DFT results

amorphous In-Zn-O with In:Zn = 5:1, Zn atom (bonded to 4 O at 1.91 to 2.15 Å), pristine structure from quench run 6
functional: HSE06 on r2SCAN geometries
remark: such values missed their lab check; a learned potential made the glass
quadrupole coupling C_Q of ⁶⁷Zn: 21.8 MHz

In-Ga-Zn oxide (amorphous, 2:1:3 metal atomic ratio), Zn atom (bonded to 4 O and 1 H; to 4 O without the defect; 1.86 Å from the defect) at interstitial H (charge -1; as H on metal; nearest metals Zn at 1.7 Å, Zn at 1.9 Å, Zn at 2.5 Å, Zn at 2.8 Å and Zn at 3.1 Å)
functional: LAK on r2SCAN geometries
remark: such values missed their lab check; a learned potential made the glass; usually not the lowest form at this charge; includes a lasting rearrangement of the glass
quadrupole coupling C_Q of ⁶⁷Zn: 18.2 MHz

amorphous In-Zn-O with In:Zn = 1:1, Zn atom (bonded to 4 O; 3.64 Å from the defect) at an O vacancy holding one H (charge -1; as H on metal; the missing O was bonded to 1 In and 2 Zn; nearest metals Zn at 1.7 Å, Zn at 1.9 Å, In at 2.1 Å, Zn at 3.3 Å and Zn at 3.5 Å)
functional: r²SCAN
remark: such values missed their lab check; a learned potential made the glass; it may ionize in a larger cell; metals trap two of the electrons, and in HSE06 such forms are almost never as stable as charge +1; the sign means little, as η is near 1
quadrupole coupling C_Q of ⁶⁷Zn: -20.3 MHz
field-gradient asymmetry η: 0.94

amorphous Ga-Zn-O with Ga:Zn = 1:5, Zn atom (bonded to 4 O; 2.77 Å from the defect) at interstitial H (charge -1; as H on metal; nearest metals Zn at 1.7 Å, Zn at 1.7 Å, Zn at 2.2 Å, Zn at 2.8 Å and Zn at 3.4 Å)
functional: HSE06 on r2SCAN geometries
remark: such values missed their lab check; a learned potential made the glass; usually not the lowest form at this charge
quadrupole coupling C_Q of ⁶⁷Zn: 14.0 MHz